r²SCAN predicts that a neutral S-site vacancy (site 3 of 8) in ordered Cd$_{0.75}$Zn$_{0.25}$S (Pm) (32-atom cell) has a mean outward NN displacement Δr around the defect of -0.081 Å and a largest displacement of a host atom of 0.687 Å.
HSE06 gives a (11-20) slab of ordered InP$_{0.75}$As$_{0.25}$ (R3m) (10.5 Å film) an electron affinity χ of 3.9 eV.
HSE06 predicts that a neutral Ca-site vacancy in CaPt$_{2}$ZnSi (P4/nmm) (30-atom cell, from the pure elements) (remark: doubtful: it includes the strain energy of another functional's geometry) has a formation enthalpy of 3.3 eV.
SevenNet-l3i5 (machine-learned potential) predicts that a (010) slab of ZrVS$_{4}$ (Pc) (6.0 Å film) has a surface energy per unit area of 0.2 J/m^2.